Computed values

With PBE, we obtain for SnRh2Li (space group Fm-3m, #225) an average volume per atom of 15 Å³ per atom.
With r2SCAN+U, we obtain for MnCoCa2O6 (space group R-3, #148) an average volume per atom of 10 Å³ per atom.
Calculations on InLiTeCl2 (space group Pmn21, #31) with r2SCAN yield an average volume per atom of 29 Å³ per atom.
With r2SCAN+rVV10, we obtain for NbO2Br (space group Pnma, #62) an average volume per atom of 17 Å³ per atom.
With r2SCAN+rVV10, we obtain for CaLa3ON3 (space group I-43m) an average volume per atom of 17 Å³ per atom.
With HSE06, we obtain for Y2Bi4O9 (space group C222) an average volume per atom of 16 Å³ per atom.
With rev-vdW-DF2, we obtain for PbCaBr4 (space group P21212, #18) an average volume per atom of 34 Å³ per atom.
With r2SCAN+rVV10, we obtain for YNdSbTe3 (space group P4/nmm, #129) an average volume per atom of 29 Å³ per atom.
With r2SCAN+rVV10, we obtain for Ru2Sc (space group P63/mmc, #194) an average volume per atom of 16 Å³ per atom.
Calculations on Pt2Ge (space group I4/mmm, #139) with PBEsol yield an average volume per atom of 16 Å³ per atom.
With r2SCAN, we obtain for Ni2PtGe (space group I4/mcm) an average volume per atom of 13 Å³ per atom.
With r2SCAN, we obtain for InCN2 (space group R-3m, #166) an average volume per atom of 14 Å³ per atom.
Calculations on CuYPbS3 (space group Cmcm, #63) with r2SCAN+rVV10 yield an average volume per atom of 21 Å³ per atom.
Calculations on Y2LaGe (space group Cmcm, #63) with r2SCAN yield an average volume per atom of 30 Å³ per atom.
With PBEsol, we obtain for AuLi5N2 (space group P-3m1, #164) an average volume per atom of 11 Å³ per atom.
With PBE, we obtain for TiTcP (space group Pnma) an average volume per atom of 14 Å³ per atom.